Simulation summary

Calculations on strontium iridium chromium oxide (Sr3Ir2CrO9) [Cmcm, no. 63] with DFT-r2SCAN yield a highest spin magnetic moment among all atomic sites of 2.640 Bohr magnetons. With MACE-MPA-0 (machine-learned potential), we obtain for TaSeS [R3m, no. 160] (ordering with R3m symmetry, 30% of pairs unlike) (remark: doubtful: it includes the strain energy of another functional's geometry) a relative energy taking the R3m atomic ordering with 15% unlike-species pairs as zero of 1.427 meV per atom. Calculations on intermetallic Mn7Pd9 [I4/mmm, no. 139] (pressurized to 12 GPa) with DFT-PBEsol (remark: not the ground state) yield a net magnetization of 1.89 μB/atom. With TM, we obtain for hcp cobalt metal (remark: doubtful) a mean magnitude of the group velocity on the Fermi surface of 3.457 10⁵ m/s. With PET-MAD-S 1.6 (machine-learned potential), we obtain for ordered Ta0.5Nb0.5N [Imm2, no. 44] ((001)-plane biaxial strain: +0.8%) a mean atomic volume of 10.9 A^3/atom. With r²SCAN+rVV10, we obtain for InB3P3As [Cm, no. 8] (pressurized to 4 GPa) a density of electronic states g(E) within roughly 0.2 eV on either side of the Fermi level of 0.035 states/eV per atom. With DFT (LDA), we obtain for rutile-type iridium(IV) oxide (+2.25% shear deformation between [110] and [001]) a density of electronic states g(E) within roughly 0.2 eV on either side of the Fermi level of 0.451 states/eV per atom, an E(ε) − E(0) of 1.879 meV per atom and a shearing stress (τ) of 2.600 GPa. With PET-OMat-S (machine-learned potential), we obtain for ordered ZnSe0.25S0.25Te0.5 [Aem2, no. 39] a ΔH_f of -0.59 eV per atom. Calculations on lead tin oxide (Pb6SnO8) [Fm-3m, no. 225] with SevenNet-0 (machine-learned potential) yield a wavenumber of the lowest-lying optical phonon at the Brillouin zone centre (negative if imaginary) of -197.3 cm⁻¹. With r²SCAN+rVV10, we obtain for YAgO3 [R-3c] a density of electronic states g(E) within roughly 0.2 eV on either side of the Fermi level of 0.183 states/eV per atom. Calculations on ordered CrTa0.5Nb0.5C2 [R-3m, no. 166] (ordering with R-3m symmetry, 40% of pairs unlike) with DFT-PBEsol yield a mean atomic volume of 9.7 A^3/atom. With PET-OMat-S (machine-learned potential), we obtain for intermetallic MnRu5 [Amm2, no. 38] (remark: without LO-TO splitting) a highest Γ-point phonon frequency of 246 cm⁻¹. Calculations on niobium hemicarbide [P-3m1, no. 164] (+3.6% shear deformation between [1-100] and [11-20]) with HSEsol yield a density of electronic states g(E) within roughly 0.2 eV on either side of the Fermi level of 0.218 states/eV per atom, a mean magnitude of the group velocity on the Fermi surface of 3.699 10⁵ m/s, an E(ε) − E(0) of 7.616 meV per atom and a shearing stress (τ) of 5.233 GPa. With DFT (LDA), we obtain for Pd6AuCu [P4/mmm] (+2.4% uniaxial strain along [001]) a calculated bandgap of 0.00 eV. With DSH, we obtain for C20H16Br2 [P-1, no. 2] (+1.6% biaxial strain in (001), no Poisson relaxation) a calculated bandgap of 5.70 eV. Calculations on CHCl3 [P63] (at 8 GPa) with HSE06+D3 (remark: doubtful) yield a reciprocal of the direction-averaged inverse hole effective mass of 2.380 m₀.